First-principles data

With GGA-PBEsol, we obtain for FeSi-type CrSi a density of states within about 0.4 eV of the Fermi energy of 0.982 states/eV per atom.
With GGA-PBEsol, we obtain for an arsenic-for-phosphorus substitution (next to 6 Mn and 3 Ni) in MnNiP in P6̄2m (1 in 9) a density of states within about 0.4 eV of the Fermi energy of 0.648 states/eV per atom, a spin polarization P close to the Fermi level of -47.93 %, a total spin magnetic moment of the cell of 20.21 Bohr magnetons and a highest spin magnetic moment among all atomic sites of 2.226 Bohr magnetons.
Calculations on Ta₂WMoAl₁₂ in Pmmm with LAK (remark: doubtful) yield a density of states within about 0.4 eV of the Fermi energy of 0.337 states/eV per atom.
Calculations on Ca3Al2Ge2 in Immm with r²SCAN yield a density of states within about 0.4 eV of the Fermi energy of 0.263 states/eV per atom.